DFT results

Formula; System; Method; Remark; Result
GaEt3 adsorbed on fluorinated anatase TiO2(101), with 5.2 terminal F and 5.2 bridging F per nm²; coverage 0.86 per nm², intact; RPBE-D3//r2SCAN+rVV10; "not checked against measurements; partly dissociated, with a bond stretched by over 18%; the gap nearly closes, so it's sensitive to the cell and method"; binding energy to the surface (negative if bound) -0.91 eV
AlH3(N(CH3)3) adsorbed on Al-terminated Al3Ti(110) precovered with 3.6 CH3CH(CH3)O per nm²; 1.4 nm² cell; optB88-vdW//rev-vdW-DF2; "the same calculation in rev-vdW-DF2 missed its lab check on clean surfaces; the layer rearranges into a higher form than its reference, and a lower one may exist"; "ΔE_ads (negative for stable adsorption) -0.80 eV; change in E_ads with respect to the pristine surface (positive = less strongly bound) 0.59 eV"
NF3(ads) on clean Al(111); coverage 0.91 per nm², intact; vdW-DF2; "the same calculation in r2SCAN+rVV10 missed its lab check; at best metastable, as a reacted form is lower in r2SCAN+rVV10"; binding energy to the surface (negative if bound) -0.18 eV
CH4 adsorbed on the clean NiO(100) surface; coverage 0.73 per nm², intact; RPBE-D3//r2SCAN+rVV10; "not checked against measurements; no Hubbard U"; binding energy to the surface (negative if bound) -0.22 eV